Calculated properties

| Formula | Space group | Case | Method | Remark | Result |
|---|---|---|---|---|---|
| GeCl3(NH2)⁻(g) → GeCl3(g) + NH2⁻(g) | - | - | ωB97M-V//ωB97X-D3(BJ) | not checked against measurements | dissociation energy at 0 K 4.34 eV |
| amorphous HfO2 between TiN(001) electrodes with 5.2 more O per nm² | - | Hf atom (bonded to 6 O at 1.96 to 2.54 Å; 2.6 Å from the defect's centre; 5.5 Å into the amorphous HfO2 from the electrode's outer plane) at an O vacancy (4.2 Å into the amorphous HfO2 from the electrode's outer plane) in a stack | PBEsol ΔSCF on r²SCAN geometries | atoms' shifts narrowly missed their lab check; one small model of the interface; the stack has a lower, rebuilt form; includes a wider rearrangement of the stack; atoms move off their sites; the defect has rebonded away from its first site; the frozen core made Hf's shifts 21% too large in test molecules | Hf 4f binding energy shift with respect to the same atom without the defect 0.29 eV; initial-state part of the defect-induced Hf 4f BE shift (same atom, with vs. without the defect) 0.44 eV; final-state (screening) contribution to the Hf 4f binding energy shift relative to the same atom in the defect-free structure -0.15 eV |
| a-In–Ga–Zn–O with cation ratio In:Ga:Zn = 1:1:2 | - | Zn atom (bonded to 4 O; to 5 O without the defect; 2.35 Å from the defect) at an O vacancy (charge 0; the missing O was bonded to 1 In, 1 Ga and 2 Zn; nearest metals Ga at 1.7 Å, Zn at 1.7 Å, In at 1.8 Å, Zn at 2.3 Å and In at 3.4 Å) | LAK on r²SCAN geometries | such values missed their lab check; a learned potential made the glass | ⁶⁷Zn NMR quadrupolar coupling parameter C_Q 28.7 MHz |
| amorphous SiO2 surface bearing 4.1 OH groups per nm² | - | reaction O-H* + RuO4 → O-RuO3(OH)* at a full inhibitor layer of 1,3-dimethylimidazol-2-ylidene (bound by IMe + H* → C5H9N2*; 0.7 per nm²), 1.45 nm² cell, gas at 10 Pa | transition-state theory on r²SCAN+rVV10 | not checked against measurements; one patch of a glass that a learned potential made; the slab has a lower form; with estimated vibrations | log₁₀ of the Arrhenius prefactor for the surface reaction starting from the adsorbed state, in s⁻¹, at 250 °C 11.2; common logarithm of the forward reaction rate coefficient (per second, from the adsorbed state) at 250 °C -1.5 |
| single Ru atom adsorbed on Ru(0001) with 11.8 preadsorbed O atoms per nm² | - | 1.02 nm² cell | optB88-vdW//rev-vdW-DF2 | the same calculation in rev-vdW-DF2 missed its lab check on clean surfaces | formation energy against Ru(s) 1.93 eV; change in adsorption energy relative to the clean surface (positive = weaker binding) 0.68 eV |
| clean Pt(111) surface | - | reaction butanal → C4H7O* + H* (by C-H scission), 1.07 nm² cell, gas at 10 Pa | transition-state theory on optB88-vdW//r²SCAN+rVV10 | r2SCAN+rVV10 missed its lab check on sticking probabilities; assumes that the H is carried off; its electronic state is in doubt | log10 of the net turnover frequency in s⁻¹ at 150 °C, neglecting competing reactions 4.4; log10 of the net turnover frequency in s⁻¹ at 250 °C, neglecting competing reactions 3.6; log10 of the net turnover frequency in s⁻¹ at 350 °C, neglecting competing reactions 2.8; log10 of the net turnover frequency in s⁻¹ at 450 °C, neglecting competing reactions 2.3 |
| wurtzite GaN | P63mc | Ga on N's site, charge +2, spin 1, about C3v symmetry, nucleus: N with 4 Ga at 1.91 to 1.96 Å, 3.28 Å from the atom with the most spin, mean of 6 alike | DFT-HSE06 | - | ¹⁴N HFC principal value A_ii (lowest in magnitude) 5.38 MHz; ¹⁴N HFC principal value A_ii (second largest in magnitude) 5.41 MHz; principal ¹⁴N hyperfine coupling constant of largest magnitude 11.3 MHz; core-polarization correction to the ¹⁴N Fermi-contact hyperfine coupling -1.83 MHz |
| an extra Ag atom in hydrogenated amorphous silicon, with 10% H | - | charge +1, mean over cells | DFT-r2SCAN | a learned potential made the glass | net spin moment at the initial site of the migration path 0 μ_B; distance between Ag and the closest neighboring atom in the initial configuration for migration 2.26 angstrom; network deformation energy of the glass in the initial configuration of the diffusion hop -0.19 eV |
| otherwise hydrogen-saturated 2×1 silicon (001) surface | - | band of the Si-Si stretch of SiH3 bonded to Si (mixed with the motion of the slab's own bonds; one mode per cell) at the reacting site after the step Si2H6(g) → Si2H5* + H* (at the two atoms of one dimer (bare Si and bare Si)), 2.4 nm² cell | rev-vdW-DF2 | the product may have lower forms | harm. freq. 400 cm^-1 |
| Rh(CH3C(O)CHC(CH2)O)(acac) adsorbed on Rh(111) | - | acac: acetylacetonate | r²SCAN+rVV10//rev-vdW-DF2 | the same calculation in rev-vdW-DF2 missed its lab check; the slab's lower magnetic state isn't used | E_f (vs. Rh(s), CH4(g), H2O(g), H2(g)) 9.51 eV |
| acac adsorbed on Ir(211) | - | acac: acetylacetonate | rev-vdW-DF2 | - | net Bader charge of the adsorbate -0.50 e; work function change upon adsorption at one adsorbate per 1.09 nm² -1.09 eV; largest harmonic frequency of the adsorbed species 3059 cm^-1 |
| one V atom on free-standing pristine monolayer InSe | - | - | HSE06+rVV10 on r²SCAN+rVV10 geometries | the same calculation in r2SCAN+rVV10 missed its lab check | binding energy at the global-minimum site with respect to the free atom, positive if bound 2.60 eV |
| P substituting for Al at the coincidence interface of RuAl(110) with Si-terminated 3C-SiC(111) | - | one solute atom per 1.64 nm², matched at 13:20 surface cells, rotated by 16.1°, SiC strained by 0.8% and -1.3% | DFT-r2SCAN | this method missed its lab check; an idealized interface, with no sites tried inside the SiC; the host has moments that may be an artifact; includes a transfer of charge that parted faces wouldn't have | change in Griffith work of interfacial separation per solute atom (Rice-Wang, negative if embrittling), solute on the SiC fracture surface 1.78 eV; W_sep(segregated) − W_sep(clean) per unit area, solute on the SiC fracture surface 0.17 J m⁻² |
| thermal ALD of TiSi2 on Si-terminated C54-TiSi2(111) from Ti(CH3CH(CH3)O)4, then SiCl4, then H2 | - | doses: 10 Pa for 2 s then 100 Pa for 10 s then 100 Pa for 10 s, with 5 s purges | a mean-field microkinetic model on r²SCAN+rVV10//rev-vdW-DF2 (worse than guessing on published processes) | this model missed its lab check; the model has no sink for the precursor's carbon, so any that stays limits growth; saturation is unsure, as dense layers rebuild the surface; no growth of TiSi2, with solid TiC favoured; that may be false, as this functional puts deposition too far uphill; not yet steady | net Si atom uptake per ALD cycle at 100 °C 0.00 atoms/nm²; net Ti atom uptake per ALD cycle at 100 °C 0.00 atoms/nm²; net Si atom uptake per ALD cycle at 200 °C -0.0067 atoms/nm²; net Ti atom uptake per ALD cycle at 200 °C 0.00 atoms/nm² |
| unsupported w-AlN(10-10) film (P6_3mc, 6 cation layers) | - | 3×2 cell, bare | r²SCAN+rVV10 | the same calculation in HSE06 missed its lab check; the k-mesh can miss a band edge | ionisation energy from the bulk band edge (mean of both faces) 6.26 eV |
| reaction Ru(tmm)* → Ru(CH2C(CH)CH2)* + H* on Ru/Si-terminated CsCl-type RuSi(110) | - | tmm: trimethylenemethane | rev-vdW-DF2 | this method missed its lab check | activation energy (E_a) relative to the adsorbed reactant state 1.05 eV |
| the aqueous cleavage of the Ge-Ge bond of Ge(GeH3)(OH)2-GeH3 (a cluster model of germanium) by OH⁻ with N(CH3)4⁺ | - | 3 further explicit waters, etchant at 1 mol/L, its parts already together, associative path | r²SCAN-D4/SMD//B3LYP-D4 | this method missed its lab check; the change with temperature is unreliable; ωB97M-V's barriers for Ge and SiGe are far above those from measured etch rates | log10 k (Eyring, per bond, k in s⁻¹, 80 °C, 1 M preassociated etchant) 3.6 |
| cleavage of hydrogen from surface-bound SiH2I, with SiHI and H both staying adsorbed, on NbSi2(10-12) terminated by silicon | - | - | optB88-vdW//rev-vdW-DF2 | not checked against measurements; a bond is so stretched that an adsorbate may be little more than its pieces | reaction energy at infinite separation of the adsorbed species -0.18 eV |
| gaseous SiCl3(OMe) | - | - | PBE0-D3(BJ) | - | shortest Si-Cl bond in the coordination sphere of the central atom 2.017 angstrom; longest Si-Cl bond length, centre to ligand 2.033 angstrom; central-atom-to-ligand Si-O distance 1.607 angstrom; IAO atomic charge at the Si center 1.32 e; Bader partial charge on the Si centre 3.05 e |
| gas-phase reaction Ir(CH2CHCHCH2)Cp → Ir(CH2CHCHCH)Cp + H | - | - | PBE0-D3(BJ) | not checked against measurements | heat of reaction, ΔH, at 298 K 401.0 kJ/mol; entropy change on reaction at a temperature of 298 K and a pressure of 1 bar 128 J/(mol K) |
| gas-phase reaction AlMe2(tBu) → AlMe2 + tBu | - | - | a collision-limit estimate on r²SCAN-D4//PBE0-D3(BJ) | not checked against measurements | log10 of the upper limit to the high-pressure-limit rate constant (s⁻¹) at 200 °C -9.0; log10 of the upper limit to the high-pressure-limit rate constant (s⁻¹) at 300 °C -4.1; log10 of the upper limit to the high-pressure-limit rate constant (s⁻¹) at 400 °C -0.7 |
| Al2O3 | R-3c | cleavage on the (0001) plane, corundum-type structure, cut between atomic planes 0.48 Å apart, with Al outermost on both sides | HSE06 on r²SCAN geometries | not checked against measurements | relaxed work of separation W_sep in the 1×1 surface cell (both surfaces combined) 3.46 J m⁻² |
| atomic H on the (0001) face of β-Si3N4 with 6.0 OH and 6.0 NH per nm² | - | coverage 0.67 per nm² | HSE06-D3//r²SCAN+rVV10 | not checked against measurements; the surface is metastable, as it has a lower form | adsorption energy, defined as E(adsorbate/surface) − E(surface) − E(free adsorbate) -0.04 eV; E_ad referenced to 0.5 H2 2.22 eV |
| unimolecular decomposition of the isolated Co(CO)3(NO) cation to Co(CO)2(NO) + CO⁺ | - | - | ωB97M-V//ωB97X-D3(BJ) | not checked against measurements; spin-contaminated | dissociation energy at 0 K 7.86 eV |